Within hybrid DFT (HSE06), the AgAs2F12 (0 0 1) surface [P-1] (terminated by F over F and AsF, from the bulk band edges) (remark: The electron affinity lies outside the usual range, so it may be wrong) is found to have an ionization energy of 11.8 eV.
Within r2SCAN+rVV10 with HSE06 band edges, Se on Cd's site in CdZnSe2 [I-42d] is found to have a transition level above valence band (-1/-2) of 1.72 eV and a transition level below conduction band (-1/-2) of 0.18 eV.
Within r2SCAN+rVV10, the ZnBa2S3 (1 0 0) surface [Pnma] (terminated by Ba over S and S, from the bulk band edges) is found to have an ionization energy of 4.0 eV.
A hole trapped by its own lattice distortion in C6H3N2SBr [P-1] was studied in r2SCAN+rVV10 (remark: no self-trapped carrier was found), where its trapping energy equals 0.00 eV.